{"formula": "Y2AgSn", "sg": "P4/mmm", "case": "Au incorporated on the Ag sublattice (Au_Ag), 1/8 substitution", "xc": "AM05", "remark": "doubtful: it includes the strain energy of another functional's geometry", "ΔE_sub [eV]": -0.8}
{"formula": "ordered Sc0.125Ga0.625Al0.25N", "sg": "Cm", "case": "Fe incorporated on the Ga sublattice (Fe_Ga) (site 5 of 5), 1/10 substitution", "xc": "r²SCAN+rVV10", "ΔE_sub [eV]": 1.7}
{"formula": "Rb2TiCl4Br2", "sg": "I4/mmm", "case": "Se incorporated on the Cl sublattice (Se_Cl), 1/16 substitution", "xc": "SCAN+rVV10", "remark": "doubtful: it includes the strain energy of another functional's geometry", "ΔE_sub [eV]": 2.8}
{"formula": "Nb3S4", "sg": "P63/m", "case": "Ta incorporated on the Nb sublattice (Ta_Nb), 1/12 substitution", "xc": "r²SCAN", "ΔE_sub [eV]": 0.3}
{"formula": "La3IrPt", "sg": "C2/m", "case": "Cu incorporated on the Pt sublattice (Cu_Pt), 1/6 substitution", "xc": "rev-vdW-DF2", "remark": "doubtful: it includes the strain energy of another functional's geometry", "ΔE_sub [eV]": 2.0}
{"formula": "ordered InP0.75Sb0.25", "sg": "P1", "case": "Al incorporated on the In sublattice (Al_In) (site 1 of 8), 1/16 substitution", "xc": "SevenNet-l3i5 (machine-learned potential)", "ΔE_sub [eV]": -0.6}
{"formula": "Ba11Sr3", "sg": "C2/m", "case": "La incorporated on the Sr sublattice (La_Sr) (12-fold site), 1/6 substitution", "xc": "PET-OMat-S (machine-learned potential)", "ΔE_sub [eV]": 0.6}
{"formula": "WTi2Si2C5", "sg": "R3m", "case": "N incorporated on the C sublattice (N_C) (site 3 of 5), 1/20 substitution", "xc": "HSE06", "ΔE_sub [eV]": -2.5}
{"formula": "Li4BaAs2", "sg": "R-3m", "case": "Si substituting for As, 1 in 14", "xc": "HSE06", "ΔE_sub [eV]": 3.2}
{"formula": "La2Pd4AgSi3", "sg": "P-4m2", "case": "Sb incorporated on the Si sublattice (Sb_Si) (4-fold site), 1/12 substitution", "xc": "HSE06", "ΔE_sub [eV]": -0.9}
{"formula": "GeBi4Te7", "sg": "P-3m1", "case": "Ni incorporated on the Bi sublattice (Ni_Bi) (site 2 of 2), 1/12 substitution", "xc": "rVV10", "ΔE_sub [eV]": 1.5}
{"formula": "As2Se3", "sg": "C2/m", "case": "Ir substituting for As (3-fold site), 1 in 12", "xc": "LDA", "remark": "doubtful: it includes the strain energy of another functional's geometry", "ΔE_sub [eV]": 0.6}
{"formula": "Zn4SnGeO8", "sg": "I-4m2", "case": "Sb substituting for Zn, 1 in 8", "xc": "SevenNet-l3i5+D3(BJ) (machine-learned potential)", "ΔE_sub [eV]": 1.9}
{"formula": "H2InAsO5", "sg": "P-1", "case": "Zn incorporated on the In sublattice (Zn_In), 1/4 substitution", "xc": "PBEsol", "ΔE_sub [eV]": 2.6}
{"formula": "Ti3C2Si", "sg": "P63/mmc", "case": "Pb substituting for Si, 1 in 8", "xc": "BEEF-vdW", "ΔE_sub [eV]": 1.4}
{"formula": "Sr2PAt", "sg": "R-3m", "case": "S incorporated on the P sublattice (S_P), 1/7 substitution", "xc": "r²SCAN", "remark": "doubtful", "ΔE_sub [eV]": -1.0}
{"formula": "gahnite (ZnAl2O4)", "case": "H incorporated on the O sublattice (H_O), 1/16 substitution", "xc": "r²SCAN", "ΔE_sub [eV]": 7.8}
{"formula": "CaN6", "sg": "Fddd", "case": "Se incorporated on the N sublattice (Se_N) (2-fold site), 1/36 substitution", "xc": "r²SCAN", "ΔE_sub [eV]": 3.6}
{"formula": "BaNi2Ge", "sg": "P63/mmc", "case": "Sn incorporated on the Ge sublattice (Sn_Ge), 1/8 substitution", "xc": "vdW-DF2", "remark": "doubtful: it includes the strain energy of another functional's geometry", "ΔE_sub [eV]": 0.5}
{"formula": "TiMo3S5Se3", "sg": "P3m1", "case": "P incorporated on the Se sublattice (P_Se) (site 3 of 3), 1/9 substitution", "xc": "r²SCAN+D3(BJ)", "ΔE_sub [eV]": 1.4}
{"formula": "ordered Hg0.25Zn0.75Se0.5Te0.5", "sg": "R3m", "case": "Cd incorporated on the Zn sublattice (Cd_Zn) (site 2 of 3), 1/12 substitution", "xc": "PBEsol", "remark": "doubtful: it includes the strain energy of another functional's geometry", "ΔE_sub [eV]": -0.1}
{"formula": "ZnTe", "sg": "P6422", "case": "Pb incorporated on the Zn sublattice (Pb_Zn), 1/12 substitution", "xc": "LDA", "remark": "doubtful: it includes the strain energy of another functional's geometry", "ΔE_sub [eV]": 0.8}
{"formula": "Nb2BGe", "sg": "P63/mmc", "case": "Ga incorporated on the Ge sublattice (Ga_Ge), 1/8 substitution", "xc": "r²SCAN", "remark": "doubtful", "ΔE_sub [eV]": 0.2}
{"formula": "TlSe-type InGaTe2", "sg": "I4/mcm", "case": "Rh substituting for Ga, 1 in 8", "xc": "SCAN+rVV10", "remark": "doubtful: it includes the strain energy of another functional's geometry", "ΔE_sub [eV]": 1.4}